DFT results

Crystal	Symmetry	Case	Functional	Result
hexagonal KSnSb	P63mc	temperature: 600, bands: hse06, carriers: electrons, doping: 19	phonons at Γ and the response to a field (r2SCAN)	static permittivity, as AMSET was given it 12.2; polar phonon's effective energy 16 meV
TiAgIn	F-43m	-	HSE06	calculated band gap 0.22 eV
tetragonal Cs4HgGa12Sb6P4	I-42m	temperature: 300, mass of: Cs, mass: 69.0	Boltzmann equation in r2SCAN, with Cs's mass set to 69	mean lattice thermal conductivity at 300 K by the Boltzmann equation in r2SCAN, with one element's mass changed 2.24 W/(m K); lattice thermal conductivity in its best direction at 300 K by the Boltzmann equation in r2SCAN, with one element's mass changed 2.30 W/(m K); lattice thermal conductivity in its worst direction at 300 K by the Boltzmann equation in r2SCAN, with one element's mass changed 2.13 W/(m K); ratio of the best direction's lattice thermal conductivity to the worst's at 300 K by the Boltzmann equation in r2SCAN, with one element's mass changed 1.08; mean lattice thermal conductivity with one isotope of each element at 300 K by the Boltzmann equation in r2SCAN, with one element's mass changed 2.25 W/(m K); mean width of the phonons, as a share of their frequency, at 300 K by the Boltzmann equation in r2SCAN, with one element's mass changed 1.46 %
cubic Tl4Al3Ge3O12F	P-43n	(1 1 1) face	r²SCAN	surface energy 0.77 J/m²